TiSi₂O₆ (space group C222), (001) plane strained biaxially by -1.5% by MACE-MPA-0 (machine-learned potential) => mean atomic volume 15.8 Å^3/atom
CoPt₃Si₄ (cobalt platinum silicide) (space group Pm), (001) plane strained biaxially by +1.5% by r²SCAN => mean atomic volume 14.4 Å^3/atom